Relaxed structures from a DFT study of interstitial C near the interface of nitrided SiO2 on the polar faces of 4H-SiC

They can include metastable forms and reference structures, such as a clean host or a free molecule. Learned potentials proposed many of the starting structures, and made any amorphous part.

A periodic cell (C84H3N13O62Si122), relaxed in r2SCAN:
284
Lattice="11.0972 0 0 -0.4268 11.089 0 -0.4669 -0.38 26.8402" pbc="T T T"
C 7.983 0.704 0.54
C 2.022 2.052 0.706
C 6.335 6.516 0.74
C 3.283 7.286 0.694
C 0.204 7.944 0.684
C 10.133 2.927 0.774
N 5.004 1.377 0.924
N 4.167 4.278 0.94
C 1.202 5.054 0.861
N 8.371 8.795 0.866
N 5.403 9.566 0.865
N 2.449 10.245 0.94
N 10.544 10.964 0.89
N 7.088 3.609 0.952
N 9.246 5.826 0.981
Si 7.102 10.012 1.249
Si 9.73 1.13 1.301
Si 6.681 1.907 1.349
Si 5.025 7.853 1.281
Si 1.99 8.547 1.33
Si 10.041 9.286 1.288
Si 1.574 0.318 1.355
Si 3.749 2.584 1.354
Si 0.759 3.324 1.418
Si 8.783 4.133 1.4
Si 5.817 4.771 1.395
Si 2.93 5.511 1.418
Si 8.048 7.083 1.383
Si 4.138 10.757 1.36
Si -0.169 6.246 1.463
C 1.576 0.369 3.246
C 9.687 1.127 3.205
C 6.715 1.866 3.245
C 5.787 4.816 3.247
C 7.977 7.06 3.245
C 4.99 7.778 3.203
C 1.988 8.494 3.229
C 10.121 9.23 3.206
C 7.126 10.034 3.18
C 4.141 10.735 3.249
C 3.708 2.586 3.255
C 0.747 3.324 3.287
C 8.855 4.086 3.252
C 2.864 5.564 3.288
C -0.13 6.284 3.319
Si 7.461 5.299 3.839
Si 8.838 10.48 3.84
Si 6.277 0.15 3.874
Si 3.283 0.867 3.885
Si 0.3 1.595 3.878
Si 8.419 2.355 3.893
Si 5.425 3.093 3.886
Si 2.451 3.825 3.904
Si 10.543 4.55 3.903
Si 4.565 6.07 3.892
Si 1.575 6.784 3.902
Si 9.668 7.527 3.894
Si 6.699 8.302 3.866
Si 3.704 9.009 3.861
Si 0.715 9.732 3.868
C 7.66 4.613 5.564
C 7.198 5.888 5.645
C 6.254 0.182 5.779
C 3.286 0.872 5.785
C 0.316 1.586 5.779
C 8.47 2.189 5.795
C 5.413 3.096 5.785
C 2.454 3.83 5.796
C 10.581 4.534 5.794
C 4.49 6.102 5.786
C 1.544 6.792 5.797
C 9.668 7.529 5.794
C 6.646 8.426 5.779
C 3.687 9.018 5.772
C 0.723 9.732 5.772
C 8.849 10.433 5.755
Si 1.589 0.359 6.398
Si 9.732 1.021 6.404
Si 6.718 1.869 6.413
Si 3.716 2.59 6.414
Si 0.763 3.31 6.407
Si 5.701 4.84 6.407
Si 2.819 5.572 6.419
Si -0.161 6.286 6.411
Si 4.974 7.82 6.413
Si 1.993 8.511 6.419
Si 10.127 9.24 6.412
Si 7.112 10.076 6.41
Si 4.135 10.738 6.409
Si 8.987 3.839 6.464
Si 7.941 7.286 6.492
C 1.592 0.362 8.285
C 9.707 1.089 8.291
C 6.711 1.87 8.307
C 3.736 2.606 8.295
C 0.744 3.329 8.296
C 8.847 4.069 8.302
C 5.856 4.84 8.285
C 2.869 5.565 8.3
C -0.137 6.304 8.289
C 4.988 7.79 8.31
C 2.003 8.511 8.323
C 10.125 9.258 8.314
C 7.129 10.017 8.313
C 4.141 10.733 8.312
C 7.982 7.081 8.352
Si 7.995 0.64 8.948
Si 5.002 1.37 8.942
Si 2.042 2.075 8.898
Si 10.114 2.818 8.897
Si 7.134 3.595 8.928
Si 4.141 4.332 8.947
Si 1.16 5.091 8.899
Si 9.269 5.809 8.928
Si 6.268 6.566 8.945
Si -0.102 -0.112 8.951
Si 3.285 7.284 8.959
Si 0.292 8.019 8.957
Si 8.419 8.803 8.972
Si 5.423 9.507 8.951
Si 2.435 10.235 8.958
C 10.096 2.833 10.739
C 7.994 0.644 10.846
C 4.998 1.37 10.839
C 2.05 2.07 10.76
C 7.139 3.606 10.827
C 1.165 5.107 10.761
C 9.271 5.805 10.835
C 6.275 6.552 10.842
C -0.1 -0.097 10.856
C 4.152 4.334 10.856
C 3.281 7.275 10.868
C 0.281 8.019 10.869
C 8.42 8.795 10.857
C 5.419 9.491 10.854
C 2.429 10.231 10.873
Si 0.74 3.335 11.17
Si 6.703 1.881 11.45
Si 8.868 4.068 11.444
Si 7.992 7.055 11.444
Si 1.597 0.396 11.516
Si 9.717 1.143 11.457
Si 3.711 2.604 11.47
Si 5.869 4.829 11.484
Si 2.847 5.545 11.496
Si -0.121 6.278 11.497
Si 4.987 7.758 11.501
Si 1.987 8.499 11.497
Si 10.126 9.285 11.496
Si 7.122 10.01 11.472
Si 4.144 10.731 11.472
C 0.741 3.332 12.893
C 6.688 1.891 13.32
C 8.001 7.063 13.31
C 9.731 1.174 13.354
C 3.694 2.617 13.38
C 8.904 4.055 13.366
C 5.907 4.838 13.399
C 2.829 5.508 13.436
C 4.972 7.729 13.424
C 1.971 8.49 13.383
C 10.118 9.317 13.404
C 7.113 10.016 13.358
C 4.141 10.718 13.364
C 1.598 0.421 13.508
C -0.126 6.256 13.454
Si 0.365 1.843 13.918
Si 8.41 2.364 13.939
Si 2.219 3.741 13.905
Si -0.37 4.387 13.915
Si 7.665 5.336 13.934
Si 3.688 8.989 13.942
Si 6.259 0.167 13.96
Si 3.339 0.894 14.02
Si 5.427 3.134 14
Si 9.68 7.587 13.97
Si 6.702 8.269 13.984
Si 8.809 10.558 13.964
Si 4.556 5.97 14.064
Si 1.571 6.738 14.093
Si 0.723 9.748 14.088
C 0.741 3.305 15.214
H 6.713 8.258 15.465
O 3.643 0.977 15.646
O 8.392 2.199 15.58
O 7.955 5.458 15.55
O 3.492 8.949 15.566
O 8.557 10.744 15.6
N 6.305 0.417 15.704
O 4.555 5.688 15.705
N 9.508 7.781 15.682
N 5.38 3.112 15.761
N 0.741 9.434 15.836
N 1.638 6.801 15.873
Si 7.927 0.761 16.209
Si 5.062 1.473 16.307
H 0.725 3.281 16.303
Si 2.139 8.443 16.309
Si 8.99 6.325 16.444
Si 5.014 4.503 16.742
O 10.362 5.45 16.709
Si -0.619 8.781 16.713
Si 0.616 6.261 17.188
O 6.128 5.176 17.722
O 0.035 7.689 17.736
O 7.919 0.876 17.788
O 3.915 3.939 17.838
O 8.229 6.776 17.767
O 2.6 8.425 17.835
O 9.755 9.692 17.838
O 4.913 1.527 17.924
Si 6.878 6.352 18.534
O 1.166 5.658 18.613
O 5.958 7.679 18.694
O 0.288 0.65 18.827
Si 3.998 2.599 18.763
O 2.518 1.993 18.974
Si 10.012 10.475 19.225
Si 7.623 0.39 19.291
O 6.032 10.342 19.333
Si 2.473 8.856 19.373
O 2.082 10.425 19.386
Si 1.726 0.742 19.577
Si 5.54 8.838 19.75
O 9.008 -0.231 19.802
O 7.436 5.811 19.943
Si 0.685 6.376 20.031
O 3.952 8.776 20.009
O 7.407 1.739 20.148
O 10.143 6.217 20.115
O 1.435 7.836 20.102
O 4.629 2.821 20.224
O -0.375 9.807 20.56
Si 8.808 5.522 20.756
O 8.929 3.894 20.871
O 6.237 8.441 21.146
O 1.412 0.866 21.176
Si 7.92 2.712 21.351
O 1.191 5.646 21.39
Si 5.13 2.619 21.745
Si 0.208 10.67 21.831
O 6.55 3.386 21.916
O 5.437 1.073 22.147
O 8.579 6.145 22.219
O 7.591 10.427 22.158
O 8.656 1.834 22.501
Si 6.606 9.204 22.506
O 10.523 0.035 22.777
O 3.982 3.118 22.751
O 1.264 9.899 22.79
Si 8.969 0.324 23.003
Si 1.289 5.777 22.995
O 5.305 9.807 23.244
O 2.339 6.92 23.439
Si 5.277 0.237 23.526
O 1.828 4.369 23.549
Si 7.73 6.612 23.491
O 7.34 8.166 23.459
O 6.396 5.707 23.649
O -0.104 6.124 23.727
O 3.715 0.225 23.858
Si 3.183 3.659 24.037
Si 2.036 10.354 24.149
O 8.617 0.003 24.569
O 4.586 7.32 24.669
O 6.135 0.866 24.769
O 4.199 4.681 24.772
Si 5.294 5.866 24.811
O 8.632 6.528 24.81
Si 2.99 7.522 24.782
O 2.572 9.057 24.925
O 1.504 0.124 25.116
O 2.65 2.527 25.062
Si 10.123 6.044 25.091
O -0.05 2.152 25.183
O 8.267 2.363 25.331
O 9.982 4.458 25.444
Si 7.596 0.864 25.508
Si 1.422 1.646 25.67
Si 9.737 2.899 25.8
O 2.534 6.7 26.114
O -0.286 7.136 26.115
O 6.128 5.878 26.187
H 0.777 4.68 26.611

A periodic cell (C84H3N13O62Si122, charge +1, net moment 1 μB), relaxed in r2SCAN:
284
Lattice="11.0972 0 0 -0.4268 11.089 0 -0.4669 -0.38 26.8402" pbc="T T T"
C 7.998 0.692 0.501
C 2.038 2.047 0.698
C 6.356 6.509 0.747
C 3.303 7.275 0.683
C 0.233 7.929 0.666
C 10.143 2.931 0.754
N 10.593 10.929 0.816
N 5.014 1.368 0.905
N 7.101 3.606 0.944
C 1.228 5.045 0.851
N 8.392 8.783 0.872
N 5.423 9.557 0.858
N 2.482 10.231 0.93
N 4.203 4.275 0.967
N 9.265 5.828 0.979
Si 9.778 1.092 1.196
Si 7.119 10.004 1.227
Si 1.606 0.302 1.322
Si 6.686 1.895 1.299
Si 3.765 2.579 1.345
Si 5.041 7.844 1.267
Si 2.016 8.536 1.319
Si 10.076 9.267 1.255
Si 4.16 10.746 1.349
Si 0.772 3.319 1.401
Si 8.787 4.144 1.37
Si 5.849 4.773 1.422
Si 2.954 5.505 1.414
Si -0.141 6.238 1.448
Si 8.062 7.076 1.385
C 9.758 1.062 3.069
C 1.606 0.355 3.223
C 6.734 1.856 3.207
C 3.725 2.582 3.249
C 5.004 7.768 3.191
C 2.011 8.485 3.221
C 10.153 9.215 3.18
C 7.143 10.028 3.175
C 4.169 10.731 3.246
C 0.747 3.32 3.281
C 8.838 4.094 3.253
C 5.861 4.824 3.299
C 2.888 5.553 3.287
C -0.11 6.27 3.307
C 7.991 7.057 3.264
Si 8.504 2.302 3.608
Si 0.33 1.577 3.836
Si 6.706 8.301 3.848
Si 8.867 10.452 3.796
Si 6.302 0.152 3.873
Si 3.305 0.859 3.876
Si 5.437 3.087 3.885
Si 2.455 3.821 3.901
Si 10.543 4.547 3.91
Si 7.556 5.336 3.901
Si 4.584 6.062 3.898
Si 1.598 6.777 3.898
Si 9.704 7.524 3.887
Si 3.725 9.003 3.855
Si 0.741 9.722 3.855
C 8.777 2.021 5.382
C 0.356 1.572 5.749
C 8.868 10.382 5.726
C 6.287 0.179 5.798
C 3.305 0.87 5.779
C 5.363 3.131 5.787
C 2.407 3.839 5.79
C 10.509 4.563 5.805
C 7.5 5.437 5.789
C 4.557 6.08 5.79
C 1.582 6.788 5.793
C 9.692 7.512 5.782
C 6.677 8.326 5.762
C 3.713 9.01 5.77
C 0.74 9.72 5.763
C 8.017 2.744 6.166
Si 1.62 0.341 6.396
Si 9.846 0.912 6.386
Si 3.668 2.609 6.415
Si 0.704 3.323 6.407
Si 5.817 4.861 6.428
Si 2.859 5.565 6.417
Si -0.123 6.303 6.413
Si 7.96 7.125 6.418
Si 4.986 7.796 6.419
Si 2.014 8.506 6.421
Si 10.147 9.203 6.409
Si 7.133 10.019 6.41
Si 4.14 10.725 6.42
Si 8.793 4.359 6.515
Si 6.468 1.867 6.579
C 9.666 1.111 8.241
C 1.575 0.365 8.279
C 3.706 2.608 8.298
C 0.715 3.339 8.284
C 8.81 4.141 8.349
C 5.831 4.835 8.316
C 2.863 5.566 8.296
C -0.142 6.317 8.293
C 7.971 7.069 8.317
C 4.982 7.787 8.312
C 1.999 8.513 8.321
C 10.115 9.26 8.306
C 7.117 10.007 8.303
C 4.124 10.732 8.32
C 6.638 1.865 8.413
Si -0.124 -0.106 8.943
Si 2.01 2.083 8.899
Si 10.079 2.852 8.865
Si 1.15 5.101 8.9
Si 7.962 0.631 8.95
Si 4.937 1.361 9.005
Si 7.098 3.618 8.983
Si 4.123 4.334 8.962
Si 9.264 5.853 8.983
Si 6.26 6.563 8.957
Si 3.278 7.283 8.966
Si 0.29 8.027 8.965
Si 8.403 8.788 8.954
Si 5.407 9.502 8.959
Si 2.417 10.233 8.968
C 10.065 2.842 10.715
C -0.126 -0.087 10.843
C 7.973 0.644 10.841
C 2.023 2.076 10.758
C 1.149 5.113 10.76
C 8.401 8.792 10.844
C 4.958 1.371 10.878
C 7.118 3.612 10.86
C 4.131 4.335 10.868
C 9.26 5.823 10.866
C 6.262 6.556 10.851
C 3.267 7.277 10.871
C 0.268 8.026 10.87
C 5.399 9.495 10.857
C 2.407 10.235 10.876
Si 0.712 3.342 11.167
Si 1.574 0.402 11.519
Si 9.693 1.153 11.452
Si 6.678 1.882 11.466
Si 3.678 2.612 11.493
Si 8.851 4.076 11.46
Si 5.845 4.836 11.505
Si 2.829 5.549 11.507
Si -0.129 6.288 11.515
Si 7.972 7.065 11.464
Si 4.971 7.761 11.511
Si 1.972 8.502 11.505
Si 10.106 9.289 11.492
Si 7.104 10.009 11.474
Si 4.12 10.729 11.493
C 0.715 3.338 12.891
C 9.711 1.181 13.346
C 6.668 1.893 13.328
C 7.981 7.071 13.322
C 3.668 2.623 13.395
C 8.887 4.06 13.373
C 5.888 4.843 13.412
C 2.81 5.513 13.442
C 4.954 7.733 13.43
C 1.955 8.495 13.386
C 10.1 9.323 13.398
C 7.095 10.019 13.357
C 4.121 10.719 13.375
C 1.577 0.426 13.506
C -0.14 6.263 13.461
Si 0.342 1.848 13.917
Si 8.391 2.368 13.945
Si 2.194 3.747 13.912
Si -0.39 4.393 13.924
Si 7.647 5.342 13.946
Si 6.241 0.169 13.97
Si 3.318 0.897 14.031
Si 5.407 3.138 14.012
Si 9.663 7.595 13.977
Si 6.682 8.275 13.995
Si 3.67 8.992 13.951
Si 8.791 10.563 13.962
Si 4.536 5.974 14.077
Si 1.555 6.745 14.104
Si 0.705 9.752 14.09
C 0.718 3.308 15.213
H 6.691 8.273 15.475
O 8.379 2.199 15.582
O 7.944 5.462 15.557
O 3.477 8.954 15.572
O 8.544 10.748 15.594
N 6.29 0.418 15.71
O 3.627 0.978 15.653
O 4.54 5.692 15.715
N 9.492 7.789 15.685
N 5.365 3.114 15.768
N 0.725 9.44 15.835
N 1.628 6.81 15.876
Si 7.914 0.762 16.215
Si 5.048 1.475 16.317
H 0.703 3.281 16.302
Si 2.125 8.451 16.317
Si 8.982 6.329 16.45
O 10.357 5.455 16.703
Si -0.634 8.788 16.718
Si 5.004 4.507 16.752
Si 0.608 6.267 17.191
O 6.126 5.174 17.724
O 0.023 7.695 17.737
O 7.911 0.872 17.791
O 3.904 3.945 17.843
O 8.228 6.775 17.775
O 2.587 8.435 17.84
O 9.741 9.701 17.838
O 4.902 1.53 17.931
Si 6.876 6.348 18.542
O 1.166 5.663 18.608
O 5.956 7.674 18.697
O 0.299 0.648 18.825
Si 3.995 2.608 18.773
O 2.518 2.003 18.997
Si 10.014 10.481 19.225
Si 7.624 0.39 19.298
O 6.041 10.335 19.346
Si 2.474 8.86 19.381
O 2.092 10.43 19.401
Si 1.729 0.745 19.587
O 9.018 -0.21 19.811
Si 5.541 8.831 19.753
O 7.439 5.806 19.948
Si 0.693 6.375 20.031
O 3.953 8.773 20.011
O 7.403 1.744 20.148
O 10.153 6.215 20.123
O 1.437 7.837 20.108
O 4.641 2.845 20.224
O -0.373 9.8 20.554
Si 8.815 5.521 20.757
O 8.938 3.894 20.875
O 1.408 0.861 21.185
O 6.233 8.424 21.151
Si 7.93 2.71 21.349
O 1.216 5.637 21.382
Si 5.141 2.623 21.74
Si 0.213 10.655 21.826
O 6.564 3.38 21.931
O 5.431 1.068 22.127
O 7.588 10.418 22.147
O 8.587 6.146 22.222
O 8.673 1.824 22.489
Si 6.604 9.196 22.503
O 10.53 0.008 22.78
O 3.998 3.119 22.755
O 1.27 9.883 22.787
Si 8.977 0.311 22.981
Si 1.315 5.775 22.983
O 5.306 9.805 23.244
O 2.377 6.909 23.432
Si 5.274 0.236 23.505
Si 7.741 6.615 23.491
O 7.338 8.166 23.467
O 1.84 4.369 23.558
O 6.413 5.701 23.664
O -0.079 6.136 23.709
O 3.716 0.223 23.851
Si 3.198 3.66 24.036
Si 2.044 10.343 24.14
O 8.622 -0.001 24.551
O 6.134 0.88 24.746
O 4.609 7.315 24.708
O 4.212 4.677 24.785
Si 5.312 5.855 24.823
O 8.653 6.54 24.808
Si 3.01 7.517 24.779
O 2.586 9.05 24.924
O 1.518 0.116 25.117
O 2.668 2.528 25.068
Si 10.145 6.051 25.065
O -0.037 2.148 25.177
O 8.278 2.366 25.319
O 10.001 4.466 25.43
Si 7.597 0.866 25.466
Si 1.439 1.642 25.654
Si 9.75 2.908 25.772
O 2.539 6.692 26.11
O -0.254 7.126 26.102
O 6.151 5.848 26.203
H 0.804 4.674 26.601

A periodic cell (C84H3N13O62Si122, charge +1, net moment 1 μB), relaxed in r2SCAN:
284
Lattice="11.0972 0 0 -0.4268 11.089 0 -0.4669 -0.38 26.8402" pbc="T T T"
C 7.991 0.729 0.512
C 2.034 2.08 0.703
C 10.141 2.966 0.748
C 6.351 6.54 0.741
C 3.295 7.307 0.68
C 0.227 7.982 0.654
C 1.223 5.081 0.848
N 5.009 1.399 0.907
N 7.095 3.639 0.923
N 9.27 5.897 0.92
N 8.383 8.829 0.864
N 5.413 9.59 0.859
N 2.463 10.274 0.935
N 10.563 10.991 0.862
N 4.197 4.305 0.967
Si 9.748 1.15 1.242
Si 7.109 10.04 1.23
Si 1.589 0.347 1.343
Si 6.682 1.93 1.297
Si 8.789 4.212 1.31
Si 5.034 7.873 1.262
Si 2.006 8.575 1.31
Si 10.061 9.314 1.262
Si 4.147 10.779 1.348
Si 3.762 2.61 1.351
Si 0.769 3.352 1.4
Si 5.845 4.8 1.417
Si 2.95 5.536 1.414
Si -0.143 6.29 1.425
Si 8.06 7.122 1.364
C 1.582 0.395 3.243
C 9.701 1.141 3.157
C 6.733 1.886 3.208
C 8.857 4.199 3.153
C 7.989 7.097 3.247
C 4.998 7.788 3.187
C 2.004 8.517 3.214
C 10.138 9.261 3.185
C 7.132 10.053 3.177
C 4.153 10.757 3.242
C 3.728 2.606 3.259
C 0.747 3.346 3.28
C 5.862 4.841 3.294
C 2.886 5.576 3.286
C -0.105 6.322 3.283
Si 8.469 2.457 3.609
Si 6.7 8.32 3.841
Si 8.845 10.493 3.818
Si 6.287 0.166 3.863
Si 3.291 0.884 3.883
Si 0.295 1.615 3.87
Si 5.448 3.1 3.896
Si 2.458 3.839 3.903
Si 10.561 4.601 3.869
Si 7.561 5.376 3.871
Si 4.585 6.075 3.895
Si 1.601 6.807 3.888
Si 9.7 7.559 3.88
Si 3.717 9.022 3.85
Si 0.731 9.752 3.858
C 8.563 2.817 5.39
C 8.849 10.373 5.735
C 6.236 0.1 5.779
C 3.283 0.874 5.786
C 0.27 1.587 5.78
C 5.443 3.083 5.806
C 2.432 3.828 5.791
C 10.579 4.613 5.769
C 7.526 5.419 5.77
C 4.573 6.056 5.787
C 1.598 6.798 5.785
C 9.695 7.518 5.776
C 6.676 8.298 5.757
C 3.702 8.992 5.765
C 0.731 9.73 5.766
C 8.273 1.816 6.183
Si 1.585 0.359 6.403
Si 3.705 2.602 6.42
Si 0.714 3.329 6.404
Si 8.857 4.331 6.397
Si 5.85 4.833 6.423
Si 2.87 5.559 6.412
Si -0.103 6.327 6.405
Si 7.966 7.105 6.412
Si 4.985 7.778 6.415
Si 2.008 8.509 6.422
Si 10.142 9.203 6.41
Si 7.115 9.982 6.409
Si 4.102 10.702 6.419
Si 9.799 0.869 6.502
Si 6.497 1.754 6.586
C 8.807 4.077 8.245
C 1.578 0.353 8.287
C 9.701 1.061 8.343
C 3.713 2.596 8.301
C 0.72 3.329 8.282
C 5.838 4.82 8.309
C 2.867 5.555 8.292
C -0.139 6.3 8.283
C 7.973 7.048 8.307
C 4.984 7.772 8.308
C 1.997 8.501 8.322
C 10.119 9.244 8.31
C 7.118 9.989 8.304
C 4.122 10.717 8.321
C 6.64 1.837 8.418
Si 2.015 2.072 8.9
Si 10.087 2.829 8.864
Si 1.155 5.087 8.895
Si 9.259 5.807 8.939
Si 7.968 0.605 8.981
Si 4.938 1.348 9.009
Si 7.105 3.592 8.952
Si 4.13 4.322 8.958
Si 6.263 6.546 8.95
Si 3.279 7.271 8.963
Si 0.288 8.007 8.965
Si 8.408 8.767 8.953
Si 5.407 9.486 8.959
Si 2.419 10.22 8.971
Si -0.525 10.949 8.986
C 10.068 2.83 10.714
C 2.027 2.06 10.76
C 7.127 3.591 10.839
C 1.154 5.096 10.755
C 9.26 5.792 10.835
C 6.265 6.539 10.843
C 8.406 8.773 10.844
C -0.112 -0.113 10.872
C 7.975 0.621 10.861
C 4.96 1.353 10.881
C 4.136 4.319 10.865
C 3.269 7.262 10.868
C 0.27 8.006 10.87
C 5.402 9.478 10.858
C 2.411 10.218 10.88
Si 0.716 3.327 11.166
Si 1.584 0.386 11.532
Si 9.7 1.135 11.458
Si 6.682 1.865 11.466
Si 3.682 2.597 11.493
Si 8.853 4.057 11.453
Si 5.853 4.817 11.494
Si 2.833 5.533 11.503
Si -0.13 6.265 11.503
Si 7.978 7.04 11.45
Si 4.975 7.743 11.507
Si 1.975 8.484 11.506
Si 10.11 9.266 11.503
Si 7.107 9.986 11.482
Si 4.124 10.711 11.496
C 0.719 3.321 12.89
C 6.671 1.878 13.329
C 7.988 7.05 13.312
C 9.716 1.164 13.35
C 3.672 2.607 13.395
C 8.89 4.043 13.367
C 5.893 4.825 13.403
C 2.813 5.497 13.438
C 4.958 7.715 13.425
C 1.958 8.477 13.386
C 10.103 9.303 13.405
C 7.099 9.998 13.364
C 4.126 10.702 13.379
C 1.584 0.41 13.515
C -0.139 6.244 13.453
Si 0.347 1.833 13.921
Si 8.395 2.352 13.945
Si 2.198 3.731 13.91
Si -0.387 4.376 13.92
Si 7.651 5.324 13.941
Si 6.245 0.152 13.973
Si 3.325 0.882 14.036
Si 5.411 3.123 14.011
Si 9.666 7.574 13.977
Si 6.688 8.252 13.992
Si 3.674 8.973 13.951
Si 8.795 10.545 13.966
Si 4.54 5.957 14.069
Si 1.556 6.726 14.1
Si 0.709 9.735 14.093
C 0.721 3.295 15.213
H 6.698 8.237 15.472
O 8.384 2.188 15.582
O 7.945 5.445 15.552
O 3.48 8.932 15.572
O 8.549 10.735 15.599
N 6.296 0.407 15.712
O 3.634 0.966 15.657
O 4.543 5.678 15.707
N 9.495 7.769 15.685
N 5.372 3.103 15.767
N 0.729 9.421 15.837
N 1.626 6.789 15.874
Si 7.92 0.752 16.217
Si 5.054 1.465 16.319
H 0.706 3.271 16.301
Si 2.127 8.43 16.316
Si 8.982 6.311 16.449
Si 5.005 4.497 16.749
O 10.355 5.436 16.707
Si -0.632 8.77 16.718
Si 0.607 6.248 17.192
O 6.12 5.17 17.725
O 0.024 7.677 17.737
O 7.917 0.868 17.793
O 3.902 3.934 17.836
O 8.224 6.764 17.77
O 2.59 8.413 17.84
O 9.746 9.685 17.841
O 4.908 1.524 17.933
Si 6.872 6.345 18.54
O 1.165 5.649 18.611
O 5.957 7.673 18.698
O 0.292 0.64 18.825
Si 3.994 2.601 18.769
O 2.518 1.992 18.99
Si 10.013 10.469 19.227
Si 7.625 0.386 19.299
O 6.036 10.336 19.343
Si 2.473 8.851 19.377
O 2.085 10.42 19.386
Si 1.727 0.736 19.579
O 9.014 -0.228 19.81
Si 5.539 8.832 19.753
O 7.435 5.804 19.948
Si 0.69 6.369 20.029
O 3.951 8.771 20.01
O 10.15 6.213 20.119
O 1.435 7.83 20.106
O 7.408 1.739 20.151
O 4.638 2.843 20.221
O -0.373 9.795 20.559
Si 8.811 5.523 20.755
O 8.935 3.896 20.875
O 1.412 0.856 21.179
O 6.231 8.433 21.153
Si 7.928 2.712 21.349
O 1.209 5.636 21.385
Si 5.135 2.629 21.74
Si 0.213 10.656 21.828
O 6.56 3.382 21.927
O 5.422 1.076 22.133
O 8.584 6.154 22.217
O 7.581 10.432 22.153
O 8.674 1.833 22.494
Si 6.601 9.206 22.505
O 3.991 3.134 22.75
O 10.527 0.012 22.779
O 1.269 9.893 22.796
Si 8.976 0.32 22.986
Si 1.31 5.786 22.985
O 5.303 9.813 23.248
O 2.373 6.921 23.429
Si 5.274 0.245 23.512
Si 7.737 6.625 23.486
O 7.339 8.177 23.465
O 1.834 4.382 23.567
O 6.407 5.715 23.657
O -0.083 6.156 23.709
O 3.718 0.23 23.867
Si 3.196 3.673 24.035
Si 2.041 10.354 24.15
O 8.626 0.013 24.559
O 6.14 0.89 24.75
O 4.603 7.33 24.702
O 4.21 4.69 24.782
Si 5.307 5.871 24.817
O 8.646 6.545 24.803
Si 3.003 7.528 24.777
O 2.576 9.059 24.934
O 1.516 0.13 25.127
O 2.673 2.538 25.068
Si 10.141 6.072 25.067
O -0.031 2.163 25.169
O 8.283 2.385 25.313
O 10.011 4.482 25.425
Si 7.603 0.885 25.471
Si 1.442 1.658 25.657
Si 9.758 2.922 25.763
O 2.536 6.703 26.109
O -0.263 7.169 26.09
O 6.144 5.868 26.198
H 0.808 4.698 26.597
